According to r2SCAN, CaMg2Au (Cmcm, no. 63) has a G-modulus of 24 GPa and an elastic modulus (E) of 60 GPa.
According to r2SCAN, Hg8Cd7TcTe8S8 (P1, no. 1) has a G-modulus of 14 GPa and an elastic modulus (E) of 38 GPa.
At the r2SCAN level, MgTi4N2 (Cmcm, no. 63) shows a G-modulus of 99 GPa and an elastic modulus (E) of 245 GPa.
According to r2SCAN, Mg9Sn5 (P63/m, no. 176) has a G-modulus of 27 GPa and an elastic modulus (E) of 69 GPa.
At the r2SCAN level, β-Gd2Mo3O12 (P-421m, no. 113) shows a G-modulus of 31 GPa and an elastic modulus (E) of 79 GPa.
At the PBEsol level, Ti6GaSn (P-6m2) shows a G-modulus of 35 GPa and an elastic modulus (E) of 97 GPa.
At the r2SCAN+rVV10 level, IrIn3 (P42/mnm) shows a G-modulus of 56 GPa and an elastic modulus (E) of 141 GPa.
According to r2SCAN+U+rVV10, CrOF (Pmn21, no. 31) has a G-modulus of 76 GPa and an elastic modulus (E) of 200 GPa.
According to r2SCAN, Mg2HgCdS4 (I-42m, no. 121) has a G-modulus of 18 GPa and an elastic modulus (E) of 49 GPa.
According to r2SCAN, ThCu3 (P63/mmc, no. 194) has a G-modulus of 27 GPa and an elastic modulus (E) of 74 GPa.
At the r2SCAN level, ZrTiAl (P63/mmc) shows a G-modulus of 55 GPa and an elastic modulus (E) of 142 GPa.
At the r2SCAN level, Tm4PtGe3 (Pmm2, no. 25) shows a G-modulus of 47 GPa and an elastic modulus (E) of 121 GPa.
According to r2SCAN, KBaGdMo3O12 (C2) has a G-modulus of 29 GPa and an elastic modulus (E) of 76 GPa.
According to r2SCAN, Ga14AlCrO24 (P1, no. 1) has a G-modulus of 82 GPa and an elastic modulus (E) of 215 GPa.
According to r2SCAN, Sc2TiN3 (P-3m1, no. 164) has a G-modulus of 187 GPa and an elastic modulus (E) of 445 GPa.
At the r2SCAN+U+rVV10 level, CuGeO3 (P-1, no. 2) shows a G-modulus of 84 GPa and an elastic modulus (E) of 219 GPa.
According to r2SCAN, AgCr(SO4)2 (C2/m, no. 12) has a G-modulus of 28 GPa and an elastic modulus (E) of 71 GPa.
At the r2SCAN level, CaNiAl4 (Cmcm, no. 63) shows a G-modulus of 57 GPa and an elastic modulus (E) of 139 GPa.
At the r2SCAN+rVV10 level, Y7Te2 (Pnma, no. 62) shows a G-modulus of 28 GPa and an elastic modulus (E) of 71 GPa.
According to r2SCAN, UHf3N4 (R-3m) has a G-modulus of 157 GPa and an elastic modulus (E) of 390 GPa.
At the r2SCAN level, Ag2CdSiO4 (I-4) shows a G-modulus of 17 GPa and an elastic modulus (E) of 49 GPa.
At the r2SCAN level, NiIrF6 (R-3, no. 148) shows a G-modulus of 31 GPa and an elastic modulus (E) of 76 GPa.
According to r2SCAN, CuIn2PSe2 (I-4m2) has a G-modulus of 26 GPa and an elastic modulus (E) of 70 GPa.
At the r2SCAN+U level, Sr4Mg4ZnCo3(PO4)8 (P1, no. 1) shows a G-modulus of 41 GPa and an elastic modulus (E) of 106 GPa.
According to r2SCAN+rVV10, Ho4Te3S4 (C2/m, no. 12) has a G-modulus of 29 GPa and an elastic modulus (E) of 75 GPa.
According to r2SCAN, Tb2RuGe2 (C2/m, no. 12) has a G-modulus of 55 GPa and an elastic modulus (E) of 141 GPa.
According to r2SCAN+rVV10, AuInI4 (I-4) has a G-modulus of 6 GPa and an elastic modulus (E) of 15 GPa.
According to PBEsol, Ti6Ga2C (P4/mmm, no. 123) has a G-modulus of 81 GPa and an elastic modulus (E) of 205 GPa.
According to r2SCAN+U, Fe15O16 (P1) has a G-modulus of 54 GPa and an elastic modulus (E) of 144 GPa.
At the r2SCAN level, BaGeTeO6 (P-6c2, no. 188) shows a G-modulus of 48 GPa and an elastic modulus (E) of 124 GPa.
At the r2SCAN+rVV10 level, InAlN2 (Pna21) shows a G-modulus of 89 GPa and an elastic modulus (E) of 228 GPa.
At the r2SCAN level, MgTe (F-43m, no. 216) shows a G-modulus of 14 GPa and an elastic modulus (E) of 37 GPa.